Calculated properties

r²SCAN on HSE06 geometries run on tetragonal HfSiO₄ [I4₁/amd, tetragonal], Co dopant on a Hf site (Co_Hf), charge +1, spin 3, about C1 symmetry, nucleus: Co with 5 O at 1.93 to 2.13 Å, part of the defect and with the most spin (remark: transition-metal guests' couplings missed their lab check; a lower, rearranged state exists; the ground state is unsure; the orbital term is left out, and may be large; in a test radical the isotropic part was over 25% off the all-electron value) finished: one-third of the trace of the ⁵⁹Co hyperfine tensor = -101 MHz, ⁵⁹Co dipolar hyperfine term A_dip (A_∥ = A_iso + 2A_dip) = 20.4 MHz